Computed values

Ge(OH)3-NH2 + H2O reaction (aq, Ge–N cleavage, cluster model of oxidized Ge nitride surface), 3 further explicit waters, in pure water, associative path; PBE0-D3(BJ)/SMD//B3LYP-D4 (remark: this method missed its lab check); Gibbs free energy of association of the separated reactants into the reactant complex at 25 °C 3.0 kJ/mol; ΔG(separated reactants → TS1) for Ge-O formation with 2 H transfers at 25 °C 37.5 kJ/mol; free energy ΔG of the reaction intermediate referenced to infinitely separated reactants (adduct, 25 °C) -13.3 kJ/mol; Gibbs energy at 25 °C of the second transition state, where the germanium–nitrogen bond breaks, referenced to infinitely separated reactants 6.0 kJ/mol; Gibbs free energy of the product complex relative to the separated reactants at 25 °C -18.6 kJ/mol
NH3-induced cleavage of the Si–H bond in a Si(OSiH3)3-H cluster representing native silicon oxide in water, 3 further explicit waters, etchant at 1 mol/L, associative path; r2SCAN-D4/SMD//B3LYP-D4 (remark: this method missed its lab check); Gibbs free energy of association of the separated reactants into the reactant complex at 25 °C 36.0 kJ/mol; Gibbs energy of the first transition state relative to the separated reactants (Si-N forms and Si-O forms, 25 °C) 87.4 kJ/mol; free energy ΔG of the reaction intermediate referenced to infinitely separated reactants (adduct, 25 °C) 68.4 kJ/mol; Gibbs energy ΔG of the second TS (silicon–hydrogen bond cleavage and 3 hydrogen transfers) relative to the separate reactants at 25 °C 110.3 kJ/mol; Gibbs free energy of the product complex relative to the separated reactants at 25 °C -42.3 kJ/mol
the aqueous oxidation of the Si-C bond of Si(OH)3-CH2SiH3 (a cluster model of SiC or SiCO) by peracetic acid, 3 further explicit waters, etchant at 1 mol/L, multistep oxidation; LC-ωPBE-D3(BJ)/SMD//B3LYP-D4 (remark: this method missed its lab check); Gibbs free energy of association of the separated reactants into the reactant complex at 25 °C 17.5 kJ/mol; G(TS1) − G(separated reactants) for Si–O bond formation with H transfer at 25 °C 101.1 kJ/mol; free energy ΔG of the reaction intermediate referenced to infinitely separated reactants (adduct, 25 °C) 58.1 kJ/mol; Gibbs energy of the second transition state relative to the separated reactants (C-O forms, Si-C breaks, O-O breaks and 3 H transfers, 25 °C) 181.0 kJ/mol; Gibbs free energy of the product complex relative to the separated reactants at 25 °C -298.8 kJ/mol
oxidation of the SiGe model compound Si(GeH3)(SiH3)2–H at the Si–H bond with HO2⁻ in aqueous solution, 3 further explicit waters, etchant at 1 mol/L, multistep oxidation; LC-ωPBE-D3(BJ)/SMD//B3LYP-D4 (remark: this method missed its lab check); Gibbs free energy of association of the separated reactants into the reactant complex at 25 °C 32.7 kJ/mol; free energy of the Si–O bond-forming transition state TS1 relative to the isolated reactants at 25 °C 41.4 kJ/mol; free energy ΔG of the reaction intermediate referenced to infinitely separated reactants (adduct, 25 °C) 33.2 kJ/mol; ΔG(TS2) vs. separated reactants (H–O forming, Si–H and O–O breaking, 25 °C) 121.1 kJ/mol; Gibbs free energy of the product complex relative to the separated reactants at 25 °C -407.6 kJ/mol
wet-etch step in which aqueous HF2⁻ breaks the Si-Ge bond of the SiGe cluster model Si(GeH3)(OH)2-GeH3, 3 further explicit waters, etchant at 1 mol/L, associative path; DLPNO-CCSD(T)/CBS//B3LYP-D4 plus ωB97M-V/SMD solvation (remark: this method missed its lab check); Gibbs free energy of association of the separated reactants into the reactant complex at 25 °C 18.0 kJ/mol; free energy of the Si–F bond-forming transition state TS1 relative to the isolated reactants at 25 °C 59.7 kJ/mol; ΔG(INT1, adduct) at 25 °C relative to separated reactants 41.0 kJ/mol; Gibbs energy at 25 °C of the second transition state, where the silicon–germanium bond breaks, referenced to infinitely separated reactants 40.1 kJ/mol; free energy of intermediate 2, with the bond cleaved and a new group on the centre, relative to the isolated reactants at 25 °C 18.7 kJ/mol; Gibbs free energy of TS3 (H transfer) relative to the separated reactants at 25 °C 41.3 kJ/mol
OH⁻-induced rupture of the Si–F bond of SiH3-F in aqueous media, 3 further explicit waters, etchant at 1 mol/L, associative path; LC-ωPBE-D3(BJ)/SMD//B3LYP-D4 (remark: this method missed its lab check); Gibbs free energy of association of the separated reactants into the reactant complex at 25 °C 33.1 kJ/mol; free energy ΔG of the reaction intermediate referenced to infinitely separated reactants (adduct, 25 °C) -19.8 kJ/mol; Gibbs energy at 25 °C of the second transition state, where the silicon–fluorine bond breaks, referenced to infinitely separated reactants -5.4 kJ/mol; Gibbs free energy of the product complex relative to the separated reactants at 25 °C -32.2 kJ/mol
the aqueous cleavage of the Si-Si bond of Si(OSiH3)(SiH3)(OH)-SiH3 (a cluster model of silicon with oxygen) by F⁻, 3 further explicit waters, etchant at 1 mol/L, associative path; ωB97M-V/SMD//B3LYP-D4 (remark: this method missed its lab check); Gibbs free energy of association of the separated reactants into the reactant complex at 25 °C 19.2 kJ/mol; free energy of the Si–F bond-forming transition state TS1 relative to the isolated reactants at 25 °C 48.5 kJ/mol; free energy ΔG of the reaction intermediate referenced to infinitely separated reactants (adduct, 25 °C) 23.0 kJ/mol; relative Gibbs free energy of transition state 2 at 25 °C (Si–Si bond cleavage and H transfer, separated reactants taken as zero) 40.2 kJ/mol; Gibbs free energy of the product complex relative to the separated reactants at 25 °C -87.1 kJ/mol
aqueous-phase acidic Si–F hydrolysis with H3O⁺ in a Si(SiH3)3–F cluster representing silicon after halogen etching, 3 further explicit waters, etchant at 1 mol/L, direct path with no adduct; r2SCAN-D4/SMD//B3LYP-D4 (remark: this method missed its lab check; probably too high, as the hydronium must stay beside the bond); Gibbs free energy of association of the separated reactants into the reactant complex at 25 °C 34.1 kJ/mol; Gibbs free energy of the product complex relative to the separated reactants at 25 °C 55.1 kJ/mol